{"compound": "Fe₃Co₅", "space_group": "#65", "system": "compare: elements", "method": "DFT-PBEsol", "band gap calculated with the PBEsol functional [eV]": 0.00}
{"compound": "GaSe₂", "space_group": "#2", "method": "r²SCAN+D4", "total magnetic moment per atom [μB per atom]": 0.0}
{"compound": "iron cobaltite", "space_group": "#74", "method": "hybrid DFT (HSE06)", "E_f [eV/atom]": -1.6}
{"compound": "CuScS₂", "space_group": "#156", "method": "DFT (r2SCAN)", "volumetric mass density [g/cm3]": 3.96, "formation energy ΔEcp relative to the most competing phases [meV per atom]": -30, "cohesive energy [eV/atom]": 4.94}
{"compound": "Hf3MnN", "space_group": "Cmcm", "system": "(130) surface", "method": "DFT (r2SCAN)", "electron work function [eV]": 4.0}
{"compound": "Zr₅C₄", "space_group": "#166", "method": "DFT-PBEsol", "E_f [eV/atom]": -0.8}
{"compound": "Mg₃Pt₂In", "space_group": "#227", "method": "DFT (r2SCAN)", "shear modulus G [GPa]": 33, "elastic modulus [GPa]": 89}
{"compound": "Ni₃RuGe₂", "space_group": "#26", "system": "(102)-oriented surface", "method": "RPBE", "DFT (RPBE) adsorption energy for H* [eV]": -0.57}
{"compound": "Sr3Sn4Sb", "space_group": "Cmc21", "method": "r²SCAN+rVV10", "volumetric mass density [g/cm3]": 5.73, "formation energy ΔEcp relative to the most competing phases [meV per atom]": 87, "cohesive energy [eV/atom]": 3.49, "DOS at the Fermi level [per eV per atom]": 0.31}
{"compound": "Zr₂TcAu", "space_group": "#123", "method": "DFT (r2SCAN)", "total magnetic moment per atom [μB per atom]": 0.0}
{"compound": "Sc₃SnO", "space_group": "#221", "method": "r²SCAN+rVV10", "volumetric mass density [g/cm3]": 5.19, "formation energy ΔEcp relative to the most competing phases [meV per atom]": 67, "cohesive energy [eV/atom]": 5.43, "DOS at the Fermi level [per eV per atom]": 1.01}
{"compound": "InAlO₃", "space_group": "#148", "method": "DFT (r2SCAN)", "incompressibility [GPa]": 210}
{"compound": "Ga2GeS4", "space_group": "C2/m", "method": "DFT (r2SCAN)", "total magnetic moment per atom [μB per atom]": 0.0}
{"compound": "AuCu3-type UGe3", "space_group": "Pm-3m", "method": "DFT (r2SCAN)", "total magnetic moment per atom [μB per atom]": 0.0}
{"compound": "Ge₂SeS", "space_group": "#11", "method": "DFT (r2SCAN)", "incompressibility [GPa]": 23}
{"compound": "Ag₂SiP₂", "space_group": "#122", "method": "DFT (r2SCAN)", "ion-clamped dielectric constant (r²SCAN)": 12.45}